Simulation summary

r2SCAN+rVV10 run on pristine Cu(111), reaction HfCl4 → HfCl3* + Cl* at a full inhibitor layer of butanethiol (bound by BuSH → C4H9S* + ½ H2; 6.1 per nm²), 1.48 nm² supercell (remark: an inhibitor lifts off the surface, over an unknown barrier; includes a rearrangement of the surface; the inhibitors move aside, over an unknown barrier) finished: d(Hf–Cl) of the reacting pair at the TS = 3.44 Å, d(Cl–Cu) of the reacting pair at the TS = 3.45 Å